Li2Mg3Si2 (space group R3m); r2SCAN; Si 3p PDOS per atom integrated over occupied states: 4.5; normalized first moment of the occupied Si 3p projected density of states about the VBM: -2.31 eV
AcMgSnH (space group P4/nmm, #129); HSE06; computed electronic band gap: 0.00 eV